Calculated properties

In experiments on Ag0.5Au0.5 (alloy, Fm-3m), the formation enthalpy is -0.95 kcal/mol (solid solution). We ran GGA-PBEsol on AuAg (Pmmn) and found that its E<sub>f</sub> is -0.04 eV atom⁻¹.
We ran PET-OMAD-S (machine-learned potential) on Mg<sub>3</sub>ZrTi<sub>2</sub>N<sub>6</sub> (C2/m) and found that its E<sub>f</sub> is -1.49 eV atom⁻¹.
When Ag<sub>3</sub>Bi (Pmmn) is calculated with r²SCAN, the E<sub>f</sub> is 0.08 eV atom⁻¹.
We ran optB86b-vdW on B<sub>5</sub>NAs<sub>4</sub> (Imm2) (remark: doubtful: it includes the strain energy of another functional's geometry) and found that its E<sub>f</sub> is 0.01 eV atom⁻¹.
When Y<sub>2</sub>ScCu<sub>3</sub> (P4/mmm) is calculated with BEEF-vdW, the E<sub>f</sub> is -0.26 eV atom⁻¹.
When MgZnHg<sub>2</sub>S<sub>4</sub> (I-42m) is calculated with PET-OMAD-S (machine-learned potential), the E<sub>f</sub> is -0.65 eV atom⁻¹.
We ran PET-OMat-S (machine-learned potential) on Li<sub>2</sub>AgAsS<sub>4</sub> (I-42m) and found that its E<sub>f</sub> is -0.59 eV atom⁻¹.
When WSi3C4 (Amm2) is calculated with LDA (remark: doubtful: it includes the strain energy of another functional's geometry), the E<sub>f</sub> is 0.19 eV atom⁻¹.
When Cs<sub>2</sub>MoOBr<sub>5</sub> (I4mm) is calculated with r²SCAN, the E<sub>f</sub> is -1.67 eV atom⁻¹.
When NaInSe<sub>2</sub> (P-3m1) is calculated with MS2, the E<sub>f</sub> is -0.87 eV atom⁻¹.
We ran MS-B86bl on BaSrInAsO<sub>6</sub> (F-43m) and found that its E<sub>f</sub> is -1.94 eV atom⁻¹.
We ran r²SCAN on KNaZn<sub>2</sub>Sb<sub>2</sub> (P-3m1) and found that its E<sub>f</sub> is -0.47 eV atom⁻¹.
When PoSe<sub>2</sub> (C2/m) is calculated with vdW-DF, the E<sub>f</sub> is -0.07 eV atom⁻¹.
We ran TPSS on CaCuMgSi<sub>2</sub> (I-4m2) and found that its E<sub>f</sub> is -0.32 eV atom⁻¹.
We ran SCAN+rVV10 on CdInSbTe (R3m) and found that its E<sub>f</sub> is -0.28 eV atom⁻¹.
When Ba<sub>3</sub>Ta<sub>2</sub>O<sub>8</sub> (R-3m) is calculated with r2SCAN+D3(BJ)-ATM (remark: doubtful: it includes the strain energy of another functional's geometry), the E<sub>f</sub> is -3.26 eV atom⁻¹.